First-principles data

crystal, symmetry, case, theory, result
AuSn4InSb4, No. 3, at 1.5 GPa, MGGAC, density of states within about 0.2 eV of the Fermi level 0.453 states/eV per atom
PtVMoS6, No. 8, -, rev-vdW-DF2, density of states within about 0.2 eV of the Fermi level 0.333 states/eV per atom
Hf4MnRh3, No. 123, +0.8% uniaxial strain along [110], hybrid DFT (HSE06), "density of states within about 0.2 eV of the Fermi level 0.405 states/eV per atom; energy relative to the unstrained cell 0.706 meV/atom; uniaxial stress, positive in tension 1.566 GPa"
ZrRuSi, No. 44, -, DFT (PBEsol), density of states within about 0.2 eV of the Fermi level 0.935 states/eV per atom; energy relative to the Pnma structure 242.2 meV/atom
TiCoGe, No. 189, at 5 GPa, DFT-LDA, density of states within about 0.2 eV of the Fermi level 0.901 states/eV per atom; largest spin moment on one atom 0.000 μB
orthorhombic chromium monoboride, -, +1.5% shear strain between [001] and [100], optB88-vdW, density of states within about 0.2 eV of the Fermi level 0.661 states/eV per atom; mean Fermi velocity 3.405 10⁵ m/s
SrCd2YTe4, P2/m, -, hybrid DFT (HSE06), density of states within about 0.2 eV of the Fermi level 0.439 states/eV per atom; shear modulus (Hill average) 14.57 GPa; Young's modulus (Hill average) 38.67 GPa; Poisson's ratio (Hill average) 0.327; longitudinal speed of sound in a polycrystal 3.102 km/s; transverse speed of sound in a polycrystal 1.574 km/s
Be5Fe, No. 216, -3% uniaxial strain along [001], DFT (PBEsol), density of states within about 0.2 eV of the Fermi level 0.532 states/eV per atom; spin polarisation near the Fermi level -51.61 %; largest spin moment on one atom 1.248 μB; magnetocrystalline anisotropy (positive for an easy axis) -0.021 meV/atom; magnetocrystalline anisotropy per volume (positive for an easy axis) -0.426 MJ/m³; orbital moment of the most magnetic element 0.083 μB